Computed values

## hexagonal La2O3 (P-3m1), Co-on-La substitution (CoLa), charge +1, spin 5/2, about C3v symmetry, nucleus: La with 7 O at 2.34 to 2.82 Å, 5.34 Å from the atom with the most spin
DFT-HSE06 results
remark: hardly checked against measurements for such a metal; the isotropic part lacks core polarization
eigenvalue of the ¹³⁹La hyperfine interaction tensor with the smallest absolute value: -0.25 MHz
middle eigenvalue of the ¹³⁹La hyperfine interaction tensor (ordered by absolute value): -0.65 MHz
¹³⁹La A-tensor principal component (largest in magnitude): -0.65 MHz